Si, Ga-Au pair (Ga_Si–Au_Si), charge +1, spin 1/2, about Cs symmetry, nucleus: Si with 4 Si at 2.35 to 2.36 Å, 3.75 Å from the atom with the most spin, mean of 2 alike; hybrid DFT (HSE06) (remark: the isotropic part lacks core polarization); eigenvalue of A(²⁹Si) closest to zero: -9.53 MHz; ²⁹Si A-tensor principal component of second-largest magnitude: -10.0 MHz; largest-magnitude principal value of the ²⁹Si hyperfine tensor: -23.3 MHz